InGaPAs [R3m], +0.5% (0001) biaxial strain
functional: DFT-PBEsol
remark: without LO-TO splitting
highest optical phonon frequency at Γ: 314 cm⁻¹